Computed values

The reaction O-H* + Ru(dmpd)2 → O-Ru(dmpd)* + Hdmpd (Ru(dmpd)2 = bis(2,4-dimethylpentadienyl)ruthenium) at a full inhibitor layer of acetic acid (bound by AcOH + OH* → C2H3O2* + H2O; 3.4 per nm²), less one molecule per cell, on non-crystalline SiO2 with 4.1 surface OH groups per square nanometer (slab cell with a surface area of 1.45 nm²) was studied in optB88-vdW//r²SCAN+rVV10 (remark: not checked against measurements; one patch of a glass that a learned potential made; the separated products may be too high; the slab has a lower form), where its net reaction energy with reactants and products at infinite separation equals 0.37 eV.

Within rev-vdW-DF2, CH3C(CH2)NC(CH3)NC(CH2)CH2* + O* → CH3C(CH)NC(CH3)NC(CH2)CH2* + OH* on Cu(111) (remark: not checked against measurements) is found to have an energy change of the surface reaction, each species adsorbed on its own of -0.17 eV.

the reaction RuO(PhEt)* → RuO* + PhEt* on Ru(10-11) (PhEt: ethylbenzene) was studied in RPBE//rev-vdW-DF2 (remark: this method puts whole depositions too far uphill), where its energy change of the surface reaction, each species adsorbed on its own equals -0.37 eV.

the dissociation of adsorbed (CH3)3CN into adsorbed CH3C(CH2)(CH3)N and H on Mo(110) was studied in rev-vdW-DF2 (remark: not checked against measurements), where its energy change of the surface reaction, each species adsorbed on its own equals -0.26 eV.

Within HSE06-D3(BJ)//r²SCAN+rVV10 with a ωB97M-V cluster correction, the etch step F(g) → F (on its neighbour Si), with the surface's Si-Si parted (the first reaction of F• near the Si-Si back bond of (*Si)2SiF2; once the site has reacted with 1 F2) on Si(100)-(2×1), with one F on each dimer atom (1.18 nm² cell) (remark: not checked against measurements) is found to have an energy change from the separated reactants to the product of -3.01 eV.

Within optB88-vdW//rev-vdW-DF2, the elementary step CH2OH* → CH2* + OH* over the Si termination of hexagonal MoSi2(10-11) (remark: not checked against measurements; the surface itself rearranges) is found to have an energy change of the surface reaction, each species adsorbed on its own of -1.58 eV.

The reaction FC6H4NH2 → FC6H4NH2* (which only swaps a proton with the surface) on non-crystalline HfO2 with 6.7 surface OH groups per square nanometer (slab cell with a surface area of 1.19 nm²) was studied in optB88-vdW//r²SCAN+rVV10 (remark: not checked against measurements; one patch of a glass that a learned potential made; other bonds change too; the step only swaps a proton, and leaves the molecule whole), where its ΔEr for forming the adsorbed products from the non-interacting reactants equals -1.41 eV.

Within r²SCAN+rVV10, the reaction N-AlMe(OiPr)* + NH2 → N-Al(OiPr)(CH2)* + NH3 (hydrogen abstraction by a radical; following N-H* + AlMe2(OiPr) → N-AlMe(OiPr)* + CH4; the grafted Al is bonded to one N and one NH2 of the surface) on AlN(10-10), with one NH2 on each top Al and one H on each top N (0.93 nm² cell) (remark: not checked against measurements) is found to have a reaction energy after byproduct desorption, relative to the separated reactants of -0.46 eV, an energy of the adsorbed products relative to the separated reactants, prior to desorption of -0.71 eV and a gaseous product desorption energy of 0.25 eV.

Within r²SCAN+rVV10//rev-vdW-DF2, the reaction CHCHCHCCHCHO* → CHCHCHCCHCO* + H* on Ir(111) (remark: not checked against measurements) is found to have an energy change of the surface reaction, each species adsorbed on its own of -0.62 eV.

the dissociation of adsorbed CH2 into adsorbed CH and H on Rh(111) was studied in optB88-vdW//rev-vdW-DF2 (remark: not checked against measurements), where its energy change of the surface reaction, each species adsorbed on its own equals -0.56 eV.

Within optB88-vdW//r²SCAN+rVV10, the reaction O-H* + RuCpEt(CO)2 → O-RuEt(CO)2* + CpH (RuCpEt(CO)2 = dicarbonyl(cyclopentadienyl)(ethyl)ruthenium) on non-crystalline Al2O3 with 7.2 surface OH groups per square nanometer (slab cell with a surface area of 1.11 nm²) (remark: not checked against measurements; one patch of a glass that a learned potential made; the slab has a lower form) is found to have a ΔEr for forming the adsorbed products from the non-interacting reactants of -0.58 eV, a net reaction energy with reactants and products at infinite separation of -0.43 eV and a by-product desorption energy of 0.15 eV.

Within RPBE//rev-vdW-DF2, the reaction WH(Cp)* → W(Cp)* + H* on W(110) (remark: this method puts whole depositions too far uphill) is found to have an energy change of the surface reaction, each species adsorbed on its own of 0.05 eV.

the elementary step Mo(NH3)(OH)* → Mo(NH3)* + OH* on the Mo/N termination of β-Mo2N(001) was studied in optB88-vdW//rev-vdW-DF2 (remark: this method puts whole depositions too far uphill), where its energy change of the surface reaction, each species adsorbed on its own equals 0.53 eV.

Within optB88-vdW//rev-vdW-DF2, *CH3N(CH2)CH2CH2N(CH3)CH3 → *CH3N(CH)CH2CH2N(CH3)CH3 + *H on the Al/Co-terminated CoAl(110) facet (remark: not checked against measurements) is found to have an energy change of the surface reaction, each species adsorbed on its own of -0.42 eV.

Within r²SCAN+rVV10//rev-vdW-DF2, SiH2OCH(CH3)2(ads) → CH3CH(CH3)O(ads) + SiH2(ads) on C49-TiSi2(021) (Si termination, a < c < b) (remark: not checked against measurements) is found to have an energy change of the surface reaction, each species adsorbed on its own of -0.57 eV.

Within r²SCAN+rVV10, the etch step (*N)SiF3 + HF(g) + NH3(g) → *NH + NH3(g) + SiF4(g) (HF breaking the last Si-N back bond, with NH3 as the proton's relay; once the site has reacted with 2 HF; the site also has a dative bond to *NH2) on NH2/NH-terminated a-Si3N4 (4.3 NH2 nm⁻², 4.3 NH nm⁻²) (initial d(Si–F) = 1.61, 1.61 and 1.63 Å, d(Si–N) = 1.73 and 2.15 Å at the reacting Si, 1.73 Å bond cleaved, 1.16 nm² supercell) (remark: not checked against measurements; its edge-sharing tetrahedra may be unusually reactive; one patch of a glass that a learned potential made; one site of one small amorphous model; the by-product is still bonded; the surface is metastable, as it has a lower form) is found to have a ΔE (separated reactants → adsorbed products) of -1.49 eV and an energy required to desorb both gaseous products of 0.95 eV.